Calculations on Sr6MgZn5 (space group Cmmm) with r2SCAN yield a plasma energy ħω_p of 3.99 eV, a v_F,rms of 5.06 ×10⁵ m/s, an interconnect figure of merit ρλ of 17.6 ×10⁻¹⁶ Ω m², a lowest free-carrier plasma energy of 3.93 eV, a largest principal plasma frequency of 4.07 eV and a resistivity × MFP along the best axis of 17.2 ×10⁻¹⁶ Ω m².